We ran r2SCAN+rVV10 on the 119Sn Mössbauer spectrum of GaSn$_2$Sb (I$\bar{4}$2d) and found that its Sn Mössbauer isomer shift with respect to CaSnO$_3$ or SnO$_2$ is 2.11 mm/s, its Sn quadrupole splitting is 2.03 mm/s, its V$_{zz}$ at the Sn nucleus is -23.3 ×10²¹ V/m² and its EFG asymmetry parameter η at the Sn site is 0.56.
When the 119Sn Mössbauer spectrum of BiInSnO6 (P42nm) is calculated with r²SCAN, the Sn Mössbauer isomer shift with respect to CaSnO$_3$ or SnO$_2$ is 0.08 mm/s, the Sn quadrupole splitting is -0.46 mm/s, the V$_{zz}$ at the Sn nucleus is 4.81 ×10²¹ V/m² and the EFG asymmetry parameter η at the Sn site is 0.97.
We ran r2SCAN+rVV10 on the 119Sn Mössbauer spectrum of KAcSnS4 (P21/m) and found that its Sn Mössbauer isomer shift with respect to CaSnO$_3$ or SnO$_2$ is 1.22 mm/s, its Sn quadrupole splitting is 0.55 mm/s, its V$_{zz}$ at the Sn nucleus is -6.64 ×10²¹ V/m² and its EFG asymmetry parameter η at the Sn site is 0.14.
When the 119Sn Mössbauer spectrum of Mn3Sn(PO4)6 (P1) is calculated with r²SCAN, the Sn Mössbauer isomer shift with respect to CaSnO$_3$ or SnO$_2$ is -0.37 mm/s, the Sn quadrupole splitting is -0.13 mm/s, the V$_{zz}$ at the Sn nucleus is 1.33 ×10²¹ V/m² and the EFG asymmetry parameter η at the Sn site is 0.95.
When the 119Sn Mössbauer spectrum of wurtzstannite Cu$_2$ZnSnS$_4$ is calculated with r²SCAN, the Sn Mössbauer isomer shift with respect to CaSnO$_3$ or SnO$_2$ is 1.61 mm/s, the Sn quadrupole splitting is -0.11 mm/s, the V$_{zz}$ at the Sn nucleus is 1.26 ×10²¹ V/m² and the EFG asymmetry parameter η at the Sn site is 0.30.
We ran r²SCAN on the 119Sn Mössbauer spectrum of ScHf$_2$Sn$_2$ (P4/mbm) and found that its Sn Mössbauer isomer shift with respect to CaSnO$_3$ or SnO$_2$ is 1.69 mm/s, its Sn quadrupole splitting is -0.69 mm/s, its V$_{zz}$ at the Sn nucleus is 8.29 ×10²¹ V/m² and its EFG asymmetry parameter η at the Sn site is 0.15.
We ran r2SCAN+rVV10 on the 119Sn Mössbauer spectrum of Pd$_4$SnTe$_5$ (C2/m) and found that its Sn Mössbauer isomer shift with respect to CaSnO$_3$ or SnO$_2$ is 2.21 mm/s, its Sn quadrupole splitting is 0.80 mm/s, its V$_{zz}$ at the Sn nucleus is -9.00 ×10²¹ V/m² and its EFG asymmetry parameter η at the Sn site is 0.64.
When the 119Sn Mössbauer spectrum of Nb4SnB2As (P-6m2) is calculated with r²SCAN, the Sn Mössbauer isomer shift with respect to CaSnO$_3$ or SnO$_2$ is 1.95 mm/s, the Sn quadrupole splitting is 2.30 mm/s, the V$_{zz}$ at the Sn nucleus is -27.7 ×10²¹ V/m² and the EFG asymmetry parameter η at the Sn site is 0.00.